First-principles data

## Fe7Co4Mn3 in P4/mmm
DFT (PBE) results
total magnetic moment per atom: 2.03 μ_B/atom